compound, space group, system, theory, result, experimental value
Ba4CaGe, Cm, -, r²SCAN, density 3.70 g/cm³; cohesive energy 2.60 eV/atom; states at Fermi level 0.45 per eV per atom, -
Be5SiC2N2 (201) surface, Pmmn, -, r²SCAN, surface energy 1.49 J/m², -
ZrFeSi, Pnma, -, r²SCAN, formation energy -0.70 eV per atom, -
cryolite-type trisodium hexafluoroferrate, -, -, r²SCAN, formation energy -2.89 eV per atom, -
NaSrBiO4 (210) surface, P4122, -, r²SCAN, surface energy 0.79 J/m², -
Mg5Rh6Sb, Immm, -, r²SCAN, net magnetic moment 0.00 μB per atom, -
K2BaMgI6, Cmc21, -, r²SCAN, calculated band gap 4.06 eV, -
Li2NiMn2AlO8, P21, -, r2SCAN+U, formation energy -2.15 eV per atom, -
B, R32, no spin, r²SCAN, formation energy 0.53 eV per atom, B (amorphous): formation enthalpy = 3.77 kJ/mol (298 K)
Pd5C3Bi, Amm2, -, r²SCAN, formation energy 0.71 eV per atom, -
Cu2Pd3Te4, P-3m1, -, r2SCAN+rVV10, density 8.55 g/cm³; energy above competing phases 63 meV/atom; cohesive energy 3.73 eV/atom; states at Fermi level 0.49 per eV per atom, -
Nb3Ga2, P4/mbm, -, r²SCAN, bulk modulus 179 GPa, -